| Compound | Space group | System | Theory | Energy relative to the unstrained cell [meV/atom] | Uniaxial stress, positive in tension [GPa] |
|---|---|---|---|---|---|
| SnGeSi | P3m1, No. 156 | under uniaxial strain of -1% in the [11$\bar{2}$0] direction | GFN1-xTB (tight binding) | 0.559 | -0.649 |